Simulation summary

1. interfacial B in the Ir(111)/N-TaN(0001) coincidence interface (N-terminated TaN, WC structure type), substituting on the most compressed Ir site, one solute atom per 1.02 nm², matched at 16:13 surface cells, rotated by 13.9°, TaN strained by 2.7% and 2.7%: DFT-r2SCAN (remark: not checked against measurements; an idealized interface, with no sites tried inside the TaN; the solute relaxes over 1 Å off that site) segregation energy from an interstitial site in bulk Ir (negative if bound) -0.83 eV